First-principles data

The band of the O-H stretch of OH bonded to Si (one mode per cell) at the reacting site after the step O-HfCl3* + iPrOH → O-HfCl2(OiPr)* + HCl (earlier: HfCl4 binds at O-H and loses Cl as HCl) on α-cristobalite SiO2(101) with 4.9 single silanols per nm² (1.6 nm² cell) was studied in rev-vdW-DF2 (remark: such values missed their lab check in r2SCAN+rVV10; the product may have lower forms), where its harmonic frequency equals 3652 cm-1. Within r2SCAN+rVV10, a shorted capacitor of polar (Pca21) Hf0.5Zr0.5O2 (111) between Ir(111) electrodes (6 cation planes thick, ordered alloy, fcc Ir strained to fit the film, abrupt single-domain model, polarization counted from cubic fluorite, polarized from bottom to top, with one O vacancy just under cation plane 2 from the bottom (by its place in the cubic fluorite), on a site that is threefold in the bulk, one per 45 Å², neutral cell, planes counted from the interface that the polarization points away from) (remark: not checked against measurements; the defect may be spread over several sites) is found to have an energy shift of the bands in cation layer 1 upon defect formation (EF set to zero) of -0.12 eV, an energy shift of the bands in cation layer 2 upon defect formation (EF set to zero) of -0.04 eV, an energy shift of the bands in cation layer 3 upon defect formation (EF set to zero) of -0.24 eV, an energy shift of the bands in cation layer 4 upon defect formation (EF set to zero) of -0.14 eV, an energy shift of the bands in cation layer 5 upon defect formation (EF set to zero) of -0.08 eV and an energy shift of the bands in cation layer 6 upon defect formation (EF set to zero) of -0.02 eV. Within PBEsol ΔSCF on r2SCAN+rVV10 geometries, a C atom (bonded to 3 H and Si; one of 3 alike) of intact adsorbed SiMe3Cl on Cu(100) (clean surface) (surface coverage 0.99 nm⁻²) (remark: not checked against measurements; the hole is probably overscreened in this small cell) is found to have a work-function-corrected C 1s BE shift (adsorbate-free surface Φ added) relative to C bonded to 3 H and Si in gas-phase TMSCl of -1.03 eV. The etch reaction MnCl2(s) + NMe3(g) → MnCl2(NMe3)(g) of MnCl₂ (bulk) (R-3m) was studied in RPBE//r2SCAN+rVV10 (remark: only r2SCAN+rVV10 has a lab check's verdict), where its overall energy of reaction per atom etched equals 0.16 eV. The recoil ejection of F from the surface of initially bare monoclinic HfO2(-111), then modified (O replaced by 2 F: 0.8 per nm²) (kick along the outward normal to the F atom, which has 3 F-Hf bonds to the surface and is outermost, 1.31 nm² cell at 0 K) was studied in r2SCAN molecular dynamics (remark: not checked against measurements; it probably comes clear as an ion, and the cost of making it neutral is counted), where its minimum recoil energy for ejection equals 7.77 eV and its recoil-threshold to frozen-atom-removal energy ratio equals 1.11. Within HSE06 hybrid DFT, defect complex of N_O and H near the interface of amorphous Al₂O₃ on amorphous InGa₃Zn₂O₈ (at a depth of 0.2 Å in amorphous InGa₃Zn₂O₈ from interface 1) (remark: one site in one model; a metastable level; the glass itself may hold the carrier; the passivant doesn't stay bonded at the defect; a nearby site is lower; a lower state of another sort isn't counted; includes a wider rearrangement of the stack; an unsure charge correction; its depth differs with its charge; this method missed its lab check) is found to have an ε(+4/+3) − E_VBM, a-InGa₃Zn₂O₈ of 2.02 eV. Within HSE06 hybrid DFT, Pt on Ga's site in wurtzite GaN (P63mc) (charge +2, spin 1/2, about Cs symmetry, nucleus: Pt with 4 N at 1.96 to 1.98 Å, part of the defect and with the most spin) is found to have a Voronoi spin population of the atom of 0.406 electrons, a s-orbital spin population in the atom's PAW sphere of -0.003 electrons, an integrated p spin density inside the atomic PAW sphere of 0.022 electrons and a Nd↑ − Nd↓ in the atom's PAW sphere of 0.328 electrons. Within r2SCAN meta-GGA, an O atom (bonded to 2 In and 1 Ga; 3.07 Å from the defect) at interstitial H (charge -1; as a hydroxyl; nearest metals Ga at 2.6 Å, In at 2.6 Å, In at 2.6 Å, Ga at 3.1 Å and In at 3.2 Å) in amorphous In-Ga oxide (In:Ga = 1:1) (remark: such values missed their lab check; a learned potential made the glass; it may ionize in a larger cell; metals trap two of the electrons, and in HSE06 such forms are almost never as stable as charge +1; includes a lasting rearrangement of the glass) is found to have an electric quadrupole coupling constant C_Q of the O-17 nucleus of 5.38 MHz and an EFG tensor asymmetry of 0.07. Within ωB97M-V/SMD//B3LYP-D4, the aqueous cleavage of the Si-H bond of Si(OSiH3)(SiH3)2-H (a cluster model of silicon's native oxide) by F⁻ with NH4⁺ (associative route in 1 M pre-associated etchant with 3 extra explicit solvent waters) (remark: this method missed its lab check; no saddle was found, so a constrained structure stands in for it) is found to have an electronic energy change from the separated reactants to the first transition state (forming the Si-F bond) of -7.2 kJ/mol. t-PbZr₀.₅Ti₀.₅O₃(001) (space group P4mm) between Ir-terminated IrAl(001) electrodes in short circuit (17 cation planes thick, ending in (Zr,Ti)O2, ordered alloy, CsCl-type IrAl strained to fit the film, abrupt single-domain model) was studied in LDA on r2SCAN+rVV10 geometries (remark: not checked against measurements; the electrode is strained by up to 5.7%; sensitive to the k-mesh; carriers spilled into the film in r2SCAN+rVV10, so barriers and fields reflect a pinned band edge, not the interface), where its out-of-plane electric field in the film (negative when opposite to the polarization) equals -3.4 MV/cm. Within r2SCAN with a full core hole, an O atom (neighbours Ga at 1.87 Å (which has 4 O), Ga at 1.90 Å (5 O), Zn at 2.00 Å (4 O)) in In-Ga-Zn oxide (amorphous, 1:4:1 metal atomic ratio) (quenched structure 4, no defects, broadening of 1 eV, energy axis shifted so the ZnO peak matches experiment) (remark: such values missed their lab check; a learned potential made the glass) is found to have a X-ray absorption onset E_onset at the O K edge (0.25 Mb criterion) of 532.73 eV, an O K-edge absorption centroid position in the 528–548 eV window of 538.63 eV, a 1st peak energy in O K-XANES (of 3 peaks) of 534.2 eV, a photon energy of O K-edge absorption peak 2 of 3 of 538.6 eV and an O K-edge XANES peak position (peak 3 of 3) of 545.3 eV. a CuInP2S6-type monolayer of AgBiP2Se6 in its polar form (the polar form is taken with its dipole pointing up, doped by two symmetric gates, carriers at 300 K, atoms held fixed, steps are vacuum above minus below, each extrapolated to the plane midway between the outermost atoms) was studied in DFT-LDA (remark: not checked against measurements), where its out-of-plane potential step at hole sheet concentration ps = 10×10¹³ cm⁻² equals 141.8 mV, its out-of-plane potential step at hole sheet concentration ps = 3×10¹³ cm⁻² equals 186.1 mV, its out-of-plane potential step at hole sheet concentration ps = 1×10¹³ cm⁻² equals 194.2 mV, its electrostatic potential difference across the undoped stack equals 199.7 mV, its electrostatic potential jump at a sheet electron density of 1×10¹³ cm⁻² equals 191.8 mV and its electrostatic potential jump at a sheet electron density of 3×10¹³ cm⁻² equals 186.8 mV. the surface dissociation step AlCl₃F* + * → AlCl₃* + F* on Al/Ru-terminated RuAl(110) was studied in r2SCAN+rVV10//rev-vdW-DF2 (remark: the same calculation in rev-vdW-DF2 missed its lab check; DFT didn't follow the whole path; the slab's lower magnetic state isn't used), where its ETS − EIS, with the adsorbed reactant as initial state equals 0.80 eV. Within r2SCAN-D4/SMD//B3LYP-D4, the H₃PO₄-facilitated rupture of the Si–N linkage SiF₂-NH by H2O in a cyclic SiF₂NH(SiH₂NH)₂ cluster model of silicon nitride under aqueous conditions (3 additional explicit H₂O, etchant at 1 mol L⁻¹, associative reaction path) (remark: this method missed its lab check; the vibrations don't confirm a saddle) is found to have a Gibbs energy of activation Δ‡G for TS1 measured from the isolated reactants (formation of the Si-O bond, 25 °C) of 43.5 kJ/mol. Within r2SCAN+rVV10, the etch step (*Si)3Si• + IF5(g) → (*Si)3SiF + IF4(g) (the dangling bond taking F from IF5) on Si(111) with a single hydrogen atom chemisorbed on each first-layer silicon atom (computational cell spanning 1.15 nm² in the surface plane) (remark: not checked against measurements; a state is metallic, and so sensitive to the k-mesh) is found to have a relative energy of the adsorbed product state (separated reactants = 0) of -2.27 eV and a desorption energy E_des of the volatile product of 0.58 eV. Within LAK on r2SCAN geometries, an In atom (bonded to 5 O at 2.06 to 2.47 Å) in amorphous In-Ga-Zn oxide (In:Ga:Zn = 4:1:1) (defect-free, quenched sample 5) (remark: such values missed their lab check, which had only other elements; a learned potential made the glass) is found to have a quadrupole coupling constant C_Q of ¹¹⁵In of 269 MHz. Ag in place of one Si atom 0.5 Å below the Si/Ti-terminated C54-TiSi2(131) surface (axes a < b < c) was studied in rev-vdW-DF2 (remark: this method missed its lab check on pure metals), where its Ag_Si defect formation energy with chemical potentials from solid Ag and solid Si equals 0.86 eV and its seg. energy (ref. like site at depth 4.6 Å, negative favors this site) equals -1.36 eV. gaseous CoH(CH2CHCH2)I(CO)2 was studied in ωB97X-D3(BJ) (remark: a species has a lower, rearranged form), where its net dipole moment equals 5.07 D. Within optB88-vdW//rev-vdW-DF2, the formation of Ni(CH₂CHCH₂)(CH₂CHCH)* and H* from Ni(CH₂CHCH₂)₂* on the Al/Ni-terminated NiAl(110) slab with CH₃ preadsorbed at a surface density of 6.4 nm⁻² (0.94 nm² of surface per periodic cell) (remark: the same calculation in rev-vdW-DF2 missed its lab check on clean surfaces' barriers; the barrier may be far too high, as the path may not begin at the reactant's lowest pose) is found to have an ETS − EIS, with the adsorbed reactant as initial state of 1.32 eV and an apparent activation energy relative to the gas-phase reactant of 0.53 eV. A Cl–P defect pair (Cl(C)–P(C)) in 4H-SiC (4H polytype, charge 0, on the C site with 4 Si at 1.88 to 1.90 Å and the C site with 4 Si at 1.89 Å, atom: Cl with 4 Si at 2.18 to 2.70 Å, part of the defect) was studied in r2SCAN ΔSCF (remark: such values missed their lab check, which had only other elements), where its Cl 2p binding energy minus that of chlorine substituting for carbon in charge state +3 equals -2.15 eV, its initial-state component of the Cl 2p XPS chemical shift, referenced to chlorine substituting for carbon in the +3 charge state equals -2.26 eV and its final-state component of the Cl 2p CLS (vs. Cl_C with q = +3) equals 0.11 eV. An In atom (bonded to 4 O; to 6 O without the defect; 3.30 Å from the defect) at interstitial H (charge -1; as a hydroxyl; nearest metals Ga at 2.5 Å, In at 2.6 Å, Ga at 2.8 Å, In at 2.9 Å and Ga at 2.9 Å) in amorphous oxide of In and Ga in the atomic ratio 1:2 was studied in HSE06 on r2SCAN geometries (remark: such values missed their lab check, which had only other elements; a learned potential made the glass; metals trap two of the electrons, and in HSE06 such forms are almost never as stable as charge +1; includes a lasting rearrangement of the glass), where its quadrupole coupling constant C_Q of ¹¹⁵In equals -352 MHz. the aqueous cleavage of the W-O bond of WO2(OH)-OWO2OH (a cluster model of WO3) by acid hydrolysis with H3O⁺ (2 further explicit waters, etchant at 1 mol/L, hydrolysis) was studied in ωB97M-V/SMD//B3LYP-D4 (remark: this method missed its lab check; in ωB97M-V/SMD it lies below a neighboring minimum, so is no barrier from that side; includes the metal's uptake of water; the metal may hold too few waters; forms with a further bridge, which can be much lower, were left out), where its relative Gibbs free energy of the W–O cleavage TS at 25 °C (separated reactants = 0) equals 15.5 kJ/mol. Within r2SCAN+rVV10, the band of the bend of CH bonded to two C and Pt (the 4th highest in wavenumber of 5 such; 3 modes per cell) at the reacting site after the step Pt(MeCp)Me3 → C9H15Pt* + H* (Pt(MeCp)Me3 dissociates at a C-H bond of the ring's methyl) on Ru(0001) with 0.25 ML of O in hcp hollows, (2×2) (cell covering 1.0 square nanometres) (remark: such values missed their lab check in r2SCAN+rVV10; the product may have lower forms) is found to have an intensity-weighted average harmonic wavenumber of 910 cm-1 and a harmonic vibrational frequency upon H-to-D isotopic substitution of 717 cm-1. Within HSE06 (partly with r2SCAN force constants) + T-matrix, substitutional F (F(C)) in cubic diamond (C) (in the q = +1 charge state) (remark: not checked against measurements; from a small supercell, whose images affect the defect strongly) is found to have a minimum resonant phonon-scattering frequency, sharp or broad, from the phase shifts δ(ω) of 8.5 THz. Within HSE06 hybrid DFT, an O atom (bonded to 1 H at 0.97 Å, 1 Zn at 1.96 Å and 1 Hf at 2.18 Å; bonded to the added H; 0.7 Å into the amorphous InGaZn4O7 from the interface) at an O vacancy with added 2 H (charge +4; 2.0 Å into the amorphous InGaZn4O7 from the interface) in a stack of amorphous InGaZn₄O₇ with an amorphous HfO₂ overlayer (remark: one small model of the interface; includes a wider rearrangement of the stack; the passivant doesn't stay bonded at the defect) is found to have a q_O (IAO, ground state) of -0.95 e. the reaction 6 HfN(s) + (CH3)2NNH2(g) → 2 Hf3N4(s) + 2 CH4(g) was studied in rev-vdW-DF2 (remark: not checked against measurements), where its reaction energy (electronic) equals -3.54 eV, its free energy of reaction, ΔGr, at 200 °C and a partial pressure of 1 bar for each gas equals -4.15 eV, its free energy of reaction, ΔGr, at 300 °C and a partial pressure of 1 bar for each gas equals -4.24 eV and its free energy of reaction, ΔGr, at 400 °C and a partial pressure of 1 bar for each gas equals -4.33 eV. A Zr atom (bonded to 4 Cl, and to 2 N of the surface) of intact adsorbed ZrCl4 on AlN(101̄0) with coadsorbed NH₂ and H, one on each first-layer Al and N atom, respectively (surface coverage 1.08 nm⁻²) was studied in r2SCAN+rVV10, where its shortest Zr–Cl bond equals 2.38 Å, its max. Zr-Cl bond distance equals 2.46 Å, its minimum Zr–N bond distance to the substrate equals 2.36 Å, its maximum bond length r_max(Zr–N_surf) equals 2.37 Å and its perpendicular height above the outermost heavy atom of the adsorbate-free substrate equals 1.8 Å. Within r2SCAN+rVV10, an interstitial Mn atom (Mnᵢ) in BiSbTe₃ (No. 10) (alloy with an ordered atomic arrangement) (remark: a lower state may be missing) is found to have a no. of unpaired electrons for defect charge +2 of 5 and a Mn site-projected magnetic moment inside the PAW augmentation sphere, defect charge +2 of 4.29 μB. Within harmonic transition-state theory on optB88-vdW//rev-vdW-DF2, the reaction Al(CH₃)₂ClF* + ZrF₃* → Zr(CH₃)F₃* + Al(CH₃)ClF* on D0₂₃-structured ZrAl₃(110) with Al termination (remark: the same calculation in rev-vdW-DF2 missed its lab check on barriers; the saddle is only one stage's, and another may be higher; the barrier may be too low, as DFT didn't follow the whole path; DFT didn't follow the whole path) is found to have a log10(kf/s⁻¹) at 200 °C, per site at unit coverages of 2.3, a log10(kf/s⁻¹) at 300 °C, per site at unit coverages of 4.0, a log10(kf/s⁻¹) at 400 °C, per site at unit coverages of 5.2 and a common logarithm of the rate constant of the back reaction in s⁻¹ per site, at 300 °C and unit coverages of -0.6. Within r2SCAN+rVV10, the band of the scissor of NH2 bonded to two Rh (2 modes per cell) at the reacting site after the step N2H4 → NH2* + NH2* (N2H4 dissociates at its N-N bond) on Rh(111) (clean) (cell covering 1.0 square nanometres) (remark: not checked against measurements; the product may have lower forms) is found to have an absolute IR intensity A per cell (E-field perpendicular to the surface) of 53 km/mol. Within LAK on r2SCAN geometries, the F-43m phase of BAs with Sn-for-B substitution at 3.12% of the B positions (doping level 1.1×10²¹ cm⁻³) (periodic dopants in the neutral charge state, lattice vectors of the r2SCAN-relaxed undoped host, spin-orbit effects omitted) (remark: not checked against measurements) is found to have a penetration of the Fermi level into the rigid conduction band of the undoped host filled with as many electrons of 0.292 eV and a DOS at the Fermi level in the rigid-band approximation (undoped host, same electron density) of 6.6e+21 per eV per cm³. A B–P defect pair (B(Si)–P(Si)) in sinoite (Si₂N₂O) (charge -1, spin 1/2, about C1 symmetry, nucleus: Si with 1 O at 1.63 Å and 3 N at 1.71 to 1.73 Å, 4.65 Å from the atom with the most spin) was studied in DD-PBE0 on HSE06 geometries (remark: this charge is never the stable one), where its Voronoi spin population of the atom equals 0.008 electrons.